Crystal, Space group, System, Functional, Remark, Result
Tm₂PdPtBi₂, "P-4m2, no. 115", -, PBEsol, "doubtful: the average over energy may be far from the value at the Fermi level itself, and can even change the other way", density of electronic states g(E) within roughly 0.2 eV on either side of the Fermi level 3.301 states/eV per atom
LaPt₂Zn₂, "I4/mmm, no. 139", -, WC, -, density of electronic states g(E) within roughly 0.2 eV on either side of the Fermi level 0.449 states/eV per atom
PtPdAgIn, Pmmm, -, r2SCAN+rVV10, -, density of electronic states g(E) within roughly 0.2 eV on either side of the Fermi level 0.205 states/eV per atom
RuPt₄Ni₃, "I4/mmm, no. 139", -, r2SCAN+SOC, -, density of electronic states g(E) within roughly 0.2 eV on either side of the Fermi level 1.226 states/eV per atom; highest spin magnetic moment among all atomic sites 1.140 Bohr magnetons; maximum absolute m_orb over all atomic sites 0.062 Bohr magnetons
RhPd, "I4₁/amd, no. 141", +1% uniaxial strain along [001], r²SCAN, -, density of electronic states g(E) within roughly 0.2 eV on either side of the Fermi level 1.671 states/eV per atom; Fermi-surface average of v_F 3.060 10⁵ m/s; total energy per atom referenced to zero strain 0.908 meV atom⁻¹; uniaxial stress (tension positive) 1.946 GPa
Sc₄SeTe₂, "R-3m, no. 166", -, PBEsol, -, density of electronic states g(E) within roughly 0.2 eV on either side of the Fermi level 1.041 states/eV per atom
Nb₃Te₂, "I4/mmm, no. 139", +0.75% uniaxial strain along [110], LDA, -, density of electronic states g(E) within roughly 0.2 eV on either side of the Fermi level 0.502 states/eV per atom
CaMgSb, "I4/mmm, no. 139", -3% uniaxial strain along [001], PBEsol+D3, -, density of electronic states g(E) within roughly 0.2 eV on either side of the Fermi level 0.261 states/eV per atom
Si₂Ge₃C, "P3m1, no. 156", -, r²SCAN, -, density of electronic states g(E) within roughly 0.2 eV on either side of the Fermi level 0.099 states/eV per atom
CoNi4Al5, P3m1, at 8 GPa, HSE06, -, density of electronic states g(E) within roughly 0.2 eV on either side of the Fermi level 0.306 states/eV per atom; spin polarisation near the Fermi level -14.24 %; highest spin magnetic moment among all atomic sites 1.769 Bohr magnetons
CoPtPd₂Si₅, "P3m1, no. 156", +1.5% uniaxial strain along [0001], rMS-RPBEl, -, density of electronic states g(E) within roughly 0.2 eV on either side of the Fermi level 0.348 states/eV per atom
Mo3Ag, Pm-3n, -, LAK, -, density of electronic states g(E) within roughly 0.2 eV on either side of the Fermi level 0.730 states/eV per atom